DFT results

When an O atom (bonded to 2 In and 2 Zn at 2.01 to 2.25 Å) in amorphous phase of In-Ga-Zn-O with 3:1:1 cation stoichiometry (defect-free, quenched sample 4) is calculated with r²SCAN (remark: such values missed their lab check; a learned potential made the glass), the C_Q (e²qQ/h) of ¹⁷O is 3.95 MHz and the asymmetry parameter η of the electric field gradient tensor is 0.70.